## monoclinic Ta₂GaCl₆ [C2/m], -0.5% (001) biaxial strain
rev-vdW-DF2 results
computed bandgap: 0.00 eV

## monoclinic LaMnOTe₂ [C2/m]
PET-OMat-S (machine-learned potential) results
remark: without LO-TO splitting
ω_max(Γ): 375 1/cm